First-principles data

polar orthorhombic Hf0.5Zr0.5O2(001) thin film (space group Pca2_1) with silicon-terminated CoSi2(001) top and bottom electrodes shorted together, 8 cation planes thick, ordered alloy, fluorite-type CoSi2 strained to fit the film, abrupt single-domain model, polarization counted from cubic fluorite, with 1 O removed for each outermost cation at its top interface, polarized away from the top interface by r2SCAN+rVV10 (remark: not checked against measurements) → bulk-averaged out-of-plane polar cation–anion offset Δz_bulk 0.29 Å